Simulation summary

Task: estimate the HSE06 on r2SCAN geometries result for heavily Bi-doped diamond (Fd-3m, doping concentration 2.8 × 10²¹ cm⁻³, 1.56% of C lattice sites) (neutral dopants arranged periodically, fixed undoped r2SCAN cell, without spin-orbit interaction) (remark: not checked against measurements; one dopant per cell can't show mixed charge states).
Answer: n/ND 1

Task: estimate the TASK on r2SCAN geometries result for Zn2SnO4 (P4122) with 6.25% of the Zn sites occupied by Zr (1.5×10²¹ cm⁻³) (periodically repeated neutral dopants, site with 6 O neighbors and point symmetry 2, r2SCAN lattice constants of the pristine host, no SOC) (remark: not checked against measurements; another form is close in energy, and other methods may prefer it).
Answer: n/ND 2